Simulation summary

crystal  symmetry  case  theory  remark  ²⁷Al Fermi contact coupling A<sub>iso</sub> [MHz]  ²⁷Al anisotropic hyperfine constant b (A∥ = a + 2b) [MHz]
4H-SiC  P63mc  Al on Si's site next to Si on C's site, 4H polytype, charge 0, spin 1/2, on the quasi-cubic site of C and the quasi-cubic site of Si, about C3v symmetry, nucleus: Al with 3 C at 1.93 Å and 1 Si at 2.36 Å, part of the defect, 2.36 Å from the atom with the most spin  hybrid DFT (HSE06)  the isotropic part lacks core polarization  -21.3  18.1